Simulation summary

gas-phase reaction BMe2Br → BMe2 + Br | a collision-limit estimate on CCSD(T)//PBE0-D3(BJ) (remark: not checked against measurements) | log10 of an upper bound on the high-pressure rate constant in s⁻¹ (200 °C): -32.1 | log10 of an upper bound on the high-pressure rate constant in s⁻¹ (300 °C): -23.5 | log10 of an upper bound on the high-pressure rate constant in s⁻¹ (400 °C): -17.5
gas-phase reaction Se(iPr)Cl → SeCl + iPr | a collision-limit estimate on ωB97M(2)//PBE0-D3(BJ) (remark: not checked against measurements) | log10 of an upper bound on the high-pressure rate constant in s⁻¹ (200 °C): -9.7 | log10 of an upper bound on the high-pressure rate constant in s⁻¹ (300 °C): -4.7 | log10 of an upper bound on the high-pressure rate constant in s⁻¹ (400 °C): -1.2